{"compound": "V3Ag2", "space_group": "I4/mmm, no. 139", "system": "keeping the Ti3Ag2 lattice", "method": "PET-OMat-S (machine-learned potential)", "bulk elastic modulus [GPa]": 65}
{"compound": "CaMg2S3", "space_group": "C2/c, no. 15", "method": "DFT (PBEsol)", "average volume per atom [Å³ per atom]": 19.1}
{"compound": "BaSrLa2CoTe2O12", "space_group": "R3, no. 146", "method": "r2SCAN meta-GGA", "net magnetization [μ_B/atom]": 0.16}
{"compound": "Rb2K2HgP2", "space_group": "R-3m, no. 166", "method": "BEEF-vdW", "bulk elastic modulus [GPa]": 15}
{"compound": "Cs2LiNF6", "space_group": "Fm-3m, no. 225", "system": "P = 9 GPa", "method": "DFT (PBEsol)", "remark": "without LO-TO splitting", "maximum zone-center phonon frequency (no LO-TO splitting) [cm-1]": 477}
{"compound": "Fe4Ni2InGa", "space_group": "P-4m2, no. 115", "method": "DFT (PBEsol)", "cell parameter a [Å]": 4.059, "cell length c [Å]": 5.910, "density [g cm⁻³]": 8.959, "mean distance to the closest neighbouring atom [Å]": 2.483}
{"compound": "inverse Heusler Fe2CoSi", "space_group": "F-43m, no. 216", "method": "HSE06 hybrid DFT", "N(E) within ~0.2 eV of E_F [states/eV per atom]": 0.604, "spin polarisation of the electronic states near the Fermi level [%]": -58.10, "highest spin magnetic moment among all atomic sites [μB]": 3.049}
{"compound": "RbKS", "space_group": "Pnma", "method": "DFT (PBEsol)", "calculated minimum direct band gap [eV]": 2.299}